First-principles data

At the r2SCAN molecular dynamics level, one impact of a neutral 50 eV Ar atom on bare Mo(110) slab (incident axis tilted 75° from the surface normal, two top-layer Mo atoms 1.79 and 1.24 Å off axis, slab T = 0 K) (remark: one trajectory, not a mean) shows an angle of reflection θ_r of Ar relative to the normal of 77 deg and a deflection angle of the reflected Ar from its incoming direction of 28 deg.